F-terminated Si(100)-(2×1) (one F per dimer atom), etch step (*Si)2(*SiF)SiF + HF(g) → (*Si)(*SiF)SiF2 + *SiH (HF breaking the Si-Si back bond; biaxially strained by +2%), periodic slab with a lateral area of 1.23 nm²; HSE06-D3(BJ)//r²SCAN+rVV10 with a ωB97M-V cluster correction (remark: not checked against measurements); adsorption energy before reaction (negative if bound): -0.36 eV; reaction energy (from the separated reactants to the product): -0.88 eV